First-principles data

CaInPt$_2$Sn (P2$_1$/m, no. 11), 119Sn Mössbauer spectrum by r2SCAN => Sn Mössbauer isomer shift with respect to CaSnO$_3$ or SnO$_2$ 1.63 mm/s, QS(Sn) 0.49 mm/s, electric field gradient V$_{zz}$ at Sn -5.41 ×10²¹ V/m², asymmetry parameter of the electric field gradient at Sn 0.75
BaSnO$_3$ (barium stannate) (P2$_1$/c, no. 14), 119Sn Mössbauer spectrum by r2SCAN => Sn Mössbauer isomer shift with respect to CaSnO$_3$ or SnO$_2$ 0.30 mm/s, QS(Sn) 1.45 mm/s, electric field gradient V$_{zz}$ at Sn -15.5 ×10²¹ V/m², asymmetry parameter of the electric field gradient at Sn 0.91
Ag5Au2Sn (Pbam), 119Sn Mössbauer spectrum by r2SCAN => Sn Mössbauer isomer shift with respect to CaSnO$_3$ or SnO$_2$ 2.06 mm/s, QS(Sn) 0.26 mm/s, electric field gradient V$_{zz}$ at Sn -3.07 ×10²¹ V/m², asymmetry parameter of the electric field gradient at Sn 0.49
La$_2$O$_2$Sn (I4/mmm, no. 139), 119Sn Mössbauer spectrum by r2SCAN => Sn Mössbauer isomer shift with respect to CaSnO$_3$ or SnO$_2$ 2.29 mm/s, QS(Sn) 3.63 mm/s, electric field gradient V$_{zz}$ at Sn -43.7 ×10²¹ V/m², asymmetry parameter of the electric field gradient at Sn 0.00
AlGa$_2$RhSc$_3$Sn$_2$ (Amm2, no. 38), 119Sn Mössbauer spectrum by r2SCAN => Sn Mössbauer isomer shift with respect to CaSnO$_3$ or SnO$_2$ 1.74 mm/s, QS(Sn) 1.03 mm/s, electric field gradient V$_{zz}$ at Sn -12.2 ×10²¹ V/m², asymmetry parameter of the electric field gradient at Sn 0.38
HfPt$_6$Sn (P4/mmm, no. 123), 119Sn Mössbauer spectrum by r2SCAN => Sn Mössbauer isomer shift with respect to CaSnO$_3$ or SnO$_2$ 1.45 mm/s, QS(Sn) -0.18 mm/s, electric field gradient V$_{zz}$ at Sn 2.17 ×10²¹ V/m², asymmetry parameter of the electric field gradient at Sn 0.00
BaI$_4$Sn (C2/m, no. 12), 119Sn Mössbauer spectrum by r2SCAN+rVV10 => Sn Mössbauer isomer shift with respect to CaSnO$_3$ or SnO$_2$ 4.05 mm/s, QS(Sn) 0.20 mm/s, electric field gradient V$_{zz}$ at Sn -2.16 ×10²¹ V/m², asymmetry parameter of the electric field gradient at Sn 0.85
La3Ag2Sn (Cmmm), 119Sn Mössbauer spectrum by r2SCAN => Sn Mössbauer isomer shift with respect to CaSnO$_3$ or SnO$_2$ 1.96 mm/s, QS(Sn) -0.46 mm/s, electric field gradient V$_{zz}$ at Sn 5.00 ×10²¹ V/m², asymmetry parameter of the electric field gradient at Sn 0.84
SrSnS2F (P4/nmm), 119Sn Mössbauer spectrum by r2SCAN => Sn Mössbauer isomer shift with respect to CaSnO$_3$ or SnO$_2$ 2.51 mm/s, QS(Sn) 1.60 mm/s, electric field gradient V$_{zz}$ at Sn -19.3 ×10²¹ V/m², asymmetry parameter of the electric field gradient at Sn 0.00
CaCrLaO$_6$Sn (Pc, no. 7), 119Sn Mössbauer spectrum by r2SCAN => Sn Mössbauer isomer shift with respect to CaSnO$_3$ or SnO$_2$ 0.10 mm/s, QS(Sn) -0.11 mm/s, electric field gradient V$_{zz}$ at Sn 1.16 ×10²¹ V/m², asymmetry parameter of the electric field gradient at Sn 0.91
ordered Ta$_{0.5}$Nb$_{2.5}$Sn (P$\bar{4}$m2, no. 115), 119Sn Mössbauer spectrum by r2SCAN => Sn Mössbauer isomer shift with respect to CaSnO$_3$ or SnO$_2$ 1.37 mm/s, QS(Sn) -0.15 mm/s, electric field gradient V$_{zz}$ at Sn 1.77 ×10²¹ V/m², asymmetry parameter of the electric field gradient at Sn 0.02
NbSbSn (Fmmm, no. 69), 119Sn Mössbauer spectrum by r2SCAN => Sn Mössbauer isomer shift with respect to CaSnO$_3$ or SnO$_2$ 2.06 mm/s, QS(Sn) 1.57 mm/s, electric field gradient V$_{zz}$ at Sn -17.4 ×10²¹ V/m², asymmetry parameter of the electric field gradient at Sn 0.75
Br$_5$PuSn (P2$_1$/m, no. 11), 119Sn Mössbauer spectrum by r2SCAN+rVV10 => Sn Mössbauer isomer shift with respect to CaSnO$_3$ or SnO$_2$ 4.15 mm/s, QS(Sn) 0.38 mm/s, electric field gradient V$_{zz}$ at Sn -4.05 ×10²¹ V/m², asymmetry parameter of the electric field gradient at Sn 0.89
Cl$_8$Np$_2$Sn (C2/m, no. 12), 119Sn Mössbauer spectrum by r2SCAN+rVV10 => Sn Mössbauer isomer shift with respect to CaSnO$_3$ or SnO$_2$ 4.37 mm/s, QS(Sn) -0.70 mm/s, electric field gradient V$_{zz}$ at Sn 8.43 ×10²¹ V/m², asymmetry parameter of the electric field gradient at Sn 0.09
Se$_2$SnTi (R$\bar{3}$m, no. 166), 119Sn Mössbauer spectrum by r2SCAN => Sn Mössbauer isomer shift with respect to CaSnO$_3$ or SnO$_2$ 3.16 mm/s, QS(Sn) -1.22 mm/s, electric field gradient V$_{zz}$ at Sn 14.7 ×10²¹ V/m², asymmetry parameter of the electric field gradient at Sn 0.00
AgInSe$_3$Sn (Cmcm, no. 63), 119Sn Mössbauer spectrum by r2SCAN+rVV10 => Sn Mössbauer isomer shift with respect to CaSnO$_3$ or SnO$_2$ 3.09 mm/s, QS(Sn) -1.36 mm/s, electric field gradient V$_{zz}$ at Sn 14.4 ×10²¹ V/m², asymmetry parameter of the electric field gradient at Sn 0.95